Calculated properties

CoSi$_{2}$ [#225], Be dopant on a Si site, rich limits from the elemental reference phases or the onset of spontaneous vacancy formation, neglecting secondary compound phases
functional: optB86b-vdW on r2SCAN geometries
remark: not checked against measurements
solution energy (Co-rich, Be from bulk Be): 0.27 eV
solution energy (Si-rich, Be from bulk Be): 0.94 eV

tetragonal (P42/nmc) Hf0.5Zr0.5O2 with Eu on 6.25% of the cation sites and compensating vacancies on 1.56% of the O sites, stress-free, one quasi-random Hf15Zr15Eu2O63 cell
functional: r2SCAN+rVV10
remark: this method missed its lab check
energy relative to the polar Pca21 phase: 19.0 meV per formula unit

Co(0001) with 1.2 F per nm² on its terrace, etch step *Co + *F → CoF(g) (the Co is an adatom, and takes F from the terrace), 0.84 nm² cell
functional: transition-state theory on RPBE//r2SCAN+rVV10
remark: not checked against measurements; the products lie above the transition state; this method's largest rise lies between other states
log10 of the rate constant of crossing the barrier in s⁻¹ (from an intermediate, 25 °C): 9.6
log10 of the rate constant of crossing the barrier in s⁻¹ (from an intermediate, 250 °C): 11.0
log10 of the rate constant of crossing the barrier in s⁻¹ (from an intermediate, 600 °C): 11.8

clean Mo(110), band of the Si-C stretch of CH3 bonded to Si (one mode per cell) at the reacting site after the step SiHMe3 → SiMe3* + H*, A$_{cell}$ = 1.1 nm²
functional: r2SCAN+rVV10
remark: not checked against measurements; the product may have lower forms
infrared intensity (per cell, field normal to the surface): 3.3 km/mol

reaction Rh(CH2CHCHCH2)(Cp)* + O* → Rh(CH2CHCCH2)(Cp)* + OH* on Rh(211) precovered with 7.9 O per nm², lateral cell area: 1.78 nm²
functional: optB88-vdW//rev-vdW-DF2
remark: the same calculation in rev-vdW-DF2 missed its lab check on clean surfaces' barriers; the barrier may be too high, as the path starts above the reactants' lowest state; the layer rearranges into a higher form than its reference, and a lower one may exist; the clean surface's cell may differ in width; it binds differently on the clean surface
energy of the transition state less that on the clean surface, both relative to the gas: 3.02 eV

MgO [#225], defect pair of a Li dopant on a Mg site and a N dopant on an O site, charge +1, spin 1/2, about C1 symmetry, nucleus: Li with 1 N at 1.90 Å and 5 O at 1.92 to 2.30 Å, part of the defect, 1.9 Å from the atom with the most spin
functional: DD-PBE0 on HSE06 geometries
remark: this charge is never the stable one
isotropic ⁷Li hyperfine coupling a: -2.50 MHz
axial ⁷Li hyperfine coupling b (A∥ = a + 2b): 2.68 MHz
quadrupole coupling eQVzz/h of ⁷Li: 0.18 MHz
net spin on the atom (in its Voronoi cell): -0.003 electrons

interstitial H in the near-interface region of the HfO$_{2}$/In-terminated InAs(001) system, 7.1 Å into the InAs from interface 2, the lower cation-terminated (001) face of InAs against HfO2, bonded to 1 As at charge +1, bonded to 1 In at charge -1
functional: HISS
remark: one site in one model; a metastable level in HSE06; its depth differs with its charge; the same calculation in HSE06 missed its lab check
transition level above valence band of InAs (0/-1): 0.55 eV

reaction Ru(cymene)(chd)* → Ru(chd)* + cymene* on Ru(10-15) precovered with 5.9 O per nm², 1.69 nm² cell, chd: 1,3-cyclohexadiene, cymene: p-cymene
functional: RPBE//rev-vdW-DF2
remark: the barrier may be far too high, as the path may not begin at the reactant's lowest pose; the layer rearranges into a higher form than its reference, and a lower one may exist; the search may have missed a lower arrangement of the layer; the path may rise further; only an estimate, as no saddle converged
energy of the transition state relative to the gas-phase reactant: 1.19 eV

Mo2C [Pbcn], dissolved Sb, rich limits set by the pure elements or spontaneous vacancies, ignoring other compounds
functional: optB86b-vdW on r2SCAN geometries
remark: not checked against measurements
equilibrium activation energy of diffusion as an interstitial, from its most stable site (Mo-rich): 4.12 eV
equilibrium activation energy of diffusion as an interstitial, from its most stable site (C-rich): 4.40 eV

clean (0001) surface of hexagonal La$_{2}$O$_{3}$, Cl atom (bonded to Mo, and to La of the surface) of intact adsorbed MoO2Cl2, adsorption density 0.83 nm⁻²
functional: r2SCAN ΔSCF on r2SCAN+rVV10 geometries
remark: its lab check passed, but had no case like this; a little less sure, as it converged slowly
core-level Cl 2p3/2 binding energy (from the vacuum level of the adsorbate-free surface, calibrated to one measured line): 203.21 eV

h-BN-like Al$_{0.75}$Sc$_{0.25}$N with 6.25% Hf and 2.08% compensating vacancies on the cation sublattice, constrained to be planar, in-plane cell vectors of the wurtzite phase's (0001) plane scaled by +1% biaxial strain, one special quasi-random Al$_{32}$Sc$_{12}$Hf$_{3}$N$_{48}$ cell
functional: r2SCAN+rVV10
remark: not checked against measurements
energy relative to the wurtzite film: 144.8 meV per formula unit

gaseous ZnMeI, name: iodo(methyl)zinc
functional: G0W0@ωB97X-D3(BJ)//ωB97X-D3(BJ)
remark: not checked against measurements
binding energy of occupied level 2 (counted from the highest, with levels of like energy grouped): 10.4 eV
binding energy of occupied level 3 (counted from the highest, with levels of like energy grouped): 12.1 eV
binding energy of occupied level 4 (counted from the highest, with levels of like energy grouped): 14.1 eV
binding energy of occupied level 5 (counted from the highest, with levels of like energy grouped): 17.5 eV
binding energy of occupied level 6 (counted from the highest, with levels of like energy grouped): 17.7 eV
binding energy of occupied level 7 (counted from the highest, with levels of like energy grouped): 20.9 eV

WO$_{3}$ glass, reaction W-O + H2S → W-SH + H-O of one molecule with one W-O bond, at a typical W–O–W linkage of 109°, breaking bond 1.93 Å, target W bonded to 6 O, leaving O to 2 W
functional: r2SCAN+rVV10
remark: this method missed its lab check on reaction energies; a learned potential made the glass; its cells are open ones, with large voids; the search is unsure in glasses with a metal; the attacked bond doesn't fully break
reaction energy (from the free gas and the empty glass, negative if favourable): 0.05 eV

homogeneous gas reaction in which Pt(CH$_{2}$CHCH$_{2}$)$_{2}$ oxidatively adds HBr to afford PtH(CH$_{2}$CHCH$_{2}$)$_{2}$Br
functional: transition-state theory with Eckart tunneling on PBE0-D3(BJ)//ωB97X-D3(BJ)
remark: the same calculation in ωB97M-V missed its lab check on rates; may be far slower at low pressure
log10 of the rate constant in cm³ molecule⁻¹ s⁻¹ (100 °C, high-pressure limit): -19.5
log10 of the rate constant in cm³ molecule⁻¹ s⁻¹ (200 °C, high-pressure limit): -18.1
log10 of the rate constant in cm³ molecule⁻¹ s⁻¹ (300 °C, high-pressure limit): -17.2
log10 of the rate constant in cm³ molecule⁻¹ s⁻¹ (400 °C, high-pressure limit): -16.5

In-Ga-O in the amorphous phase (In:Ga at. ratio 1:5), In atom (bonded to 6 O; 3.32 Å from the defect) at an O vacancy with one H 2.8 Å away (charge -1; as H on metal; the missing O was bonded to 3 Ga; the metals nearest to the vacant site are Ga at 1.5 Å, Ga at 1.7 Å, Ga at 2.2 Å, Ga at 3.2 Å and Ga at 3.3 Å)
functional: HSE06 on r2SCAN geometries
remark: such values missed their lab check, which had only other elements; a learned potential made the glass; metals trap two of the electrons, and in HSE06 such forms are almost never as stable as charge +1
quadrupole coupling C_Q of ¹¹⁵In: -160 MHz

gaseous MnCp(CO)(N2), name: carbonyl(cyclopentadienyl)(dinitrogen)manganese
functional: binary-encounter-Bethe (BEB) theory on G0W0 levels//ωB97X-D3(BJ)
remark: not checked against measurements; a ground state's spin is unsure
total electron-impact ionization cross section at 50 eV: 20.6 Å²
total electron-impact ionization cross section at 70 eV: 22.3 Å²
total electron-impact ionization cross section at 100 eV: 22.3 Å²
total electron-impact ionization cross section at 200 eV: 18.5 Å²
total electron-impact ionization cross section at 500 eV: 11.4 Å²
total electron-impact ionization cross section at 1000 eV: 7.04 Å²

cubic In$_{2}$O$_{3}$, defect pair of a Si dopant on an In site and a Zn dopant on an In site, charge +1, spin 1/2, on the In site with 6 O at a mean 2.19 Å and the In site with 6 O at a mean 2.19 Å, about C1 symmetry, nucleus: Si with 4 O at 1.65 to 1.68 Å, part of the defect, 2.63 Å from the atom with the most spin
functional: PBEsol on HSE06 geometries
remark: a lower, rearranged state exists; the isotropic part lacks core polarization
isotropic ²⁹Si hyperfine coupling a: 14.8 MHz
axial ²⁹Si hyperfine coupling b (A∥ = a + 2b): -0.61 MHz

zincblende AlAs [#216], defect pair of a Be dopant on an Al site and a Si dopant on an Al site, charge 0, Cs symmetry, atom: the defect's Si, with 4 As as neighbours
functional: DFT-r2SCAN
single-atom (Einstein) wavenumber (stiffest axis, with all other atoms held): 345 cm-1
single-atom (Einstein) wavenumber (middle axis, with all other atoms held): 339 cm-1
single-atom (Einstein) wavenumber (softest axis, with all other atoms held): 336 cm-1

otherwise clean GaAs(111)A-(2×2), reaction H2(g) + Cl* → H* + HCl(g) (exchange with a surface group; the molecule's H atom bonds to the surface group's Cl atom, and the rest of the molecule stays on the surface) at a surface Ga atom, H on an adjacent As, 1.66 nm² surface cell
functional: transition-state theory on RPBE//r2SCAN+rVV10
remark: not checked against measurements; this method's largest rise lies between other states
log10 of the rate of crossing the barrier in s⁻¹ (from the gas at 1 Torr, per free site, 400 °C): -1.4
log10 of the rate of crossing the barrier in s⁻¹ (from the gas at 1 Torr, per free site, 550 °C): -0.1
log10 of the rate of crossing the barrier in s⁻¹ (from the gas at 1 Torr, per free site, 700 °C): 0.8

gas-phase WO2Cl2 + (CH3)2NNH2 ⟶ WO2(CH3N(CH3)NH)Cl + HCl
functional: CCSD(T)//ωB97X-D3(BJ)
remark: the same calculation in ωB97M-V missed its lab check on transition metals' reaction enthalpies
reaction enthalpy at 298 K: -12.8 kJ/mol

rutile TiO2 with 1 Ga for Ti and 1 Cl for O in 16 formula units, lowest arrangement found, stress-free, space group Cm, the ideal rutile cell's axes a ≤ b
functional: DFT-PBEsol
remark: not checked against measurements; the rutile cell can't hold a distortion that may lower it; the cell is polar, so this may be a frozen ferroelectric's response; undoped rutile TiO2 comes out much too soft; includes local shifts around the defects
ionic polarization from formal charges: 20.5 μC/cm²

reaction Ni(iPr-dad)2(g) → Ni(s) + 2 CH3CHCH2(g) + 2 CH3CN(g) + 2 C2H4(g) + 2 HCN(g) + 2 H2(g), iPr-dad: 1,4-diisopropyl-1,4-diazabutadiene
functional: RPBE//rev-vdW-DF2
remark: this method missed its lab check, putting depositions too far uphill
electronic reaction energy: 4.81 eV
reaction free energy with each gas at 1 bar (200 °C): -3.39 eV
reaction free energy with each gas at 1 bar (300 °C): -4.87 eV
reaction free energy with each gas at 1 bar (400 °C): -6.35 eV

Ru/o-Hf$_{0.5}$Zr$_{0.5}$O$_{2}$/Ru stack in short circuit ((111)-oriented Pca2_1 film, (0001)-oriented metal), 6 cation planes thick, ordered alloy, hcp Ru strained to fit the film, abrupt single-domain model, polarization counted from cubic fluorite, with Mo in place of all the outermost cations and 1 O added for each outermost cation at its top interface, polarized toward the top interface
functional: r2SCAN+rVV10
remark: not checked against measurements; rough, as the potential in the film isn't linear; the film became distorted at an interface
shift of the top interface's electron barrier from the stoichiometric interface's: 0.31 eV

alpha-quartz SiO$_{2}$ [#154], defect pair of a Hf dopant on a Si site and a Zr dopant on a Si site, charge -1, spin 1/2, about C1 symmetry, nucleus: Zr with 4 O at 1.97 to 2.00 Å, part of the defect and with the most spin
functional: r2SCAN on HSE06 geometries
remark: hardly checked against measurements for such a metal; a lower, rearranged state exists; much of the isotropic part may be the PAW potential's error; the isotropic part is numerically unsure by about 3 MHz; the orbital term is left out, and may be large; the isotropic part lacks core polarization; in a test radical the isotropic part was over 25% off the all-electron value
isotropic ⁹¹Zr hyperfine coupling a: -221 MHz

a-InGaZnO (In:Ga:Zn = 5:1:6), In atom (bonded to 5 O at 2.11 to 2.19 Å), non-defective cell, melt-quench realization 5
functional: LAK on r2SCAN geometries
remark: such values missed their lab check, which had only other elements; a learned potential made the glass
quadrupole coupling C_Q of ¹¹⁵In: 182 MHz

beta-Ga$_{2}$O$_{3}$ [#12], defect pair of a Fe dopant on a Ga site and a Zn dopant on a Ga site, charge +1, spin 3/2, on the Ga site with 4 O at a mean 1.84 Å and the Ga site with 6 O at a mean 2.00 Å, about C1 symmetry, nucleus: Zn with 4 O at 1.88 to 2.07 Å, part of the defect, 3.43 Å from the atom with the most spin
functional: DD-PBE0 on HSE06 geometries
remark: the ground state is unsure; the isotropic part lacks core polarization
isotropic ⁶⁷Zn hyperfine coupling a: -0.15 MHz
axial ⁶⁷Zn hyperfine coupling b (A∥ = a + 2b): 0.42 MHz

an O vacancy with added N near the interface of amorphous HfO2 on monolayer MoS2, 1.1 Å into the amorphous HfO2 from interface 1
functional: r2SCAN+rVV10
remark: one site in one model; the same calculation in HSE06 missed its lab check
transition level above valence band of monolayer MoS2 (+1/0): 1.64 eV
transition level above valence band of monolayer MoS2 (+1/-1): 1.67 eV
transition level above valence band of monolayer MoS2 (0/-1): 1.70 eV

N diffusion away from the bulk at the Si-terminated ZrSi$_{2}$(021) surface, axes c < a < b, 1.6 N atoms/nm², from its most stable site 2.58 to 5.16 Å deep to that up to 2.58 Å deep
functional: BEEF-vdW on rescaled rev-vdW-DF2 geometries
remark: not checked against measurements; not the effective barrier, as the route passes a lower minimum that would trap the atom
energy of the saddle point relative to the starting site (without zero-point energy): 0.46 eV

diamond-cubic Ge [Fd-3m], Ag on Ge's site, at the measured lattice, charge -2, spin 1/2, about Cs symmetry
functional: DFT-HSE06
remark: probably depends on the cell's size; sensitive to the k-mesh
net spin on all the Ag atoms: 0.14 electrons
net spin on all the Ge atoms: 0.86 electrons

Ga_1 on monolayer MoS$_{2}$
functional: rev-vdW-DF2
remark: the same calculation in r2SCAN+rVV10 missed its lab check on barriers; the program warned about an electronic state
hopping diffusion barrier in the easiest direction: 0.109 eV

uncoated rutile-phase TiO$_{2}$(110), ordered monolayer of the thiol C10H5F17S (R-SH → RS* + H*, R = 1H,1H,2H,2H-perfluorodecyl, H* on a surface anion), grafting density 2.61 molecules/nm², 1 per simulation cell
functional: r2SCAN+rVV10 on rev-vdW-DF2 geometries
remark: this kind of calculation missed its lab check; sensitive to the slab's thickness; such changes were mostly too negative
change in work function on coating (the step in the vacuum level, with no band bending): 0.30 eV

low-density non-crystalline InGaZnO$_{4}$ (mass density 5.24 g/cm³), Ga atom (bonded to 5 O; to 4 O without the defect; 2.45 Å from the defect) at interstitial H (charge +1; as a hydroxyl; nearest metals Ga at 2.4 Å, Ga at 2.6 Å, In at 2.8 Å, In at 3.1 Å and Zn at 3.3 Å)
functional: HSE06 on r2SCAN geometries
remark: such values missed their lab check; a learned potential made the glass; includes a lasting rearrangement of the glass; the sign means little, as η is near 1
quadrupole coupling C_Q of ⁷¹Ga: 16.1 MHz